DFT results

Within GGA-PBE, tetragonal strontium acetylide [I4/mmm, no. 139] is found to have a minimum optical phonon frequency ω_min at the Γ point (imaginary modes negative) of 183.4 cm^-1.